First-principles data

According to GGA-PBEsol, trigonal PmAl2Ge2 in P-3m1, no. 164 (remark: 4f moments left out) has a magnetic moment of 0.00 μ_B/atom. According to r²SCAN, tetragonal Cu2BeO2 in I4/mmm, no. 139 has a magnetic moment of 0.00 μ_B/atom. At the r²SCAN level, cubic Sc3RuN in Pm-3m, no. 221 shows a mass density of 5.10 g/cm^3, a signed distance to the hull of all other phases (positive above) of 207 meV/atom, a cohesive energy of the solid of 5.60 eV/atom and a density of states at the Fermi energy of 0.64 per eV per atom. According to HSE, tetragonal Pd2TiO6 in P42/mnm, no. 136 has a calculated VBM–CBM gap of 1.58 eV. At the r²SCAN+U level, monoclinic Li2FeAuO4 in P2/m, no. 10 shows a site magnetic moment (max.) of 3.97 μB, a saturation magnetisation μ_0M_s of 0.00 T and an energy of the lowest non-ferromagnetic order relative to the ferromagnetic state of -5 meV per magnetic atom. At the r²SCAN+U level, orthorhombic CaCo2Sb2O8 in Cmc21, no. 36 shows a modulus of rigidity (G) of 50 GPa and a Young's modulus of 131 GPa. According to r²SCAN, cubic BaNbO3 has a line resistivity at 8 nm linewidth and 300 K (square cross-section, r2SCAN) of 20.6 μΩ·cm. At the HSE level, monoclinic SiTe2O8 in C2, no. 5 shows a calculated E_g^dir of 3.44 eV, a calculated SOC-corrected band gap of 3.45 eV, a mass density of 5.01 g/cm^3 and a signed distance to the hull of all other phases (positive above) of 12 meV/atom. According to r²SCAN+rVV10, the (001) surface of ZnN2O2F4 in Pmmn has an E_surf of 0.35 J/m². According to r²SCAN+rVV10, monoclinic NaSbO2 in Cc, no. 9 has a volume of 15.2 Å³/atom. At the G0W0 from r²SCAN level, Nb6Si5 in Ibam shows a G0W0 electron lifetime at 2 eV of 6.7 fs, an electron inelastic mean free path λ at 2 eV in the G0W0 approximation of 1.6 nm, an electron inelastic mean free path λ at 5 eV in the G0W0 approximation of 0.5 nm, a G0W0 quasiparticle lifetime of holes 2 eV below the Fermi level of 9.6 fs and a hot-hole inelastic mean free path λ_h at 2 eV from one-shot GW of 1.7 nm. According to HSE, tetragonal MgGa2GeN4 in I-42m, no. 121 has a volume of 11.5 Å³/atom.